Calculated properties

1. tetragonal GeS2 [I-42d]: PBEsol+D3(BJ) (remark: doubtful: it relaxed to a cell whose proportions differ from the given one's by over 8%) computed electronic band gap 1.66 eV [observed: GeS2 (amorphous): optical gap 3.07 eV (298 K, Tauc gap)]
2. CoCu2S4Sn [Fmm2], +3% uniaxial strain along [010], other dimensions held: DFT-PBEsol largest atomic spin magnetic moment 1.861 μB, strain energy 6.134 meV per atom, σ (uniaxial, tension positive) 3.830 GPa
3. ordered Ge0.25Si0.75O2 [C2], +0.8% biaxial strain in the (001) plane: PBE+D3(BJ) conduction-band effective mass 0.58 m_0
4. ordered Ge0.5Si0.5O2 [P21212], -1.2% biaxial strain in the (100) plane: DFT-PBEsol computed smallest valence-to-conduction band gap at the same k-point 3.666 eV
5. STaTe [P-6m2]: DFT-PBEsol density of states N(E) averaged over approximately EF ± 0.2 eV 1.081 states/eV per atom
6. AgAu3BiIn [P-6m2]: PET-OMat-S (machine-learned potential) frequency of the lowest Γ-point optical mode (negative values denote imaginary frequencies) -28.45 cm⁻¹
7. InBr3 [R-3c]: PBE+D3(BJ) directional harmonic mean hole mass ⟨1/mh*⟩⁻¹ 0.663 m_0
8. Ba3SSe2 [P-6m2]: r2SCAN+D4 conduction-band effective mass 0.64 m_0
9. GeGa2Te4 [R-3m]: DFT-PBEsol average volume per atom 25.8 Å³/atom
10. InAlN2 [Cm], -2.25% uniaxial strain along [010]: GLLB-SC computed smallest valence-to-conduction band gap at the same k-point 2.360 eV [observed: Al0.5In0.5N (alloy, wurtzite, P63mc): optical gap 2.56 eV (film, sputtered on sapphire, degenerate n-type 10^20-10^21 cm-3, Burstein-Moss shifted)]
11. Mg5Te6Zn [P31m], on the lattice of ZnCd5Te6: DFT-r2SCAN conduction-band effective mass 0.19 m_0
12. AlScSi2O7 [C2]: DFT-PBE E_form -3.00 eV atom⁻¹